First-principles data

trigonal SnHgBe₂Te₄ (space group P3m1) / r2SCAN meta-GGA / volume: 29.9 Å³ per atom
orthorhombic ordered Al₁.₅Ga₀.₅NP (space group Cmm2) / r2SCAN meta-GGA / volume: 15.0 Å³ per atom
monoclinic LuNbSe₄ (space group C2/c) / PET-OMat-S (machine-learned potential) / volume: 24.4 Å³ per atom
BaCaN4 (space group C2), -1% biaxial strain in the (001) plane / MS-PBEl / volume: 15.9 Å³ per atom
tetragonal ordered Mg₀.₅Cd₀.₅SiAs₂ (space group I4̄) / BLYP / volume: 25.6 Å³ per atom
cubic ZrCuZn₂ (space group F4̄3m) / DFT (PBEsol) / volume: 14.9 Å³ per atom
monoclinic ordered BeSiP₀.₅Sb₁.₅ (space group C2) / r2SCAN-L / volume: 22.3 Å³ per atom
Zr4VWN6 (space group C2/m) / HSE06 hybrid DFT (remark: not the ground state) / volume: 11.2 Å³ per atom